First-principles data

compound; system; theory; remark; lower limit of lg(r_TiN(100)/r_SiO2) at 250 °C; lower limit of lg(r_TiN(100)/r_SiO2) at 400 °C; lower limit of lg(r_TiN(100)/r_SiO2) at 550 °C; log10(r_TiN(100)/r_SiO2) upper bound (250 °C); log10(r_TiN(100)/r_SiO2) upper bound (400 °C); log10(r_TiN(100)/r_SiO2) upper bound (550 °C)
clean TiN(100) versus amorphous SiO2 with a surface OH density of 4.1 per nm²; "initial uptake of MoCl5 after the inhibitor butylphosphonic acid (100 Pa; a layer with a one-molecule gap in each cell wherever it stays), under 10 Pa of precursor"; transition-state theory on rev-vdW-DF2//r2SCAN+rVV10 (no better than guessing on published processes); "this method missed its lab check on sticking probabilities; first steps on ideal surfaces, not a film's selectivity; one patch of a glass that a learned potential made; the limits are for a further step that takes 1 s or no time; the slab has a lower form; this approach missed its lab check on selectivity; uptake on TiN(100) is rough"; -5.6; -6.5; -6.2; -2.9; -3.3; -3.6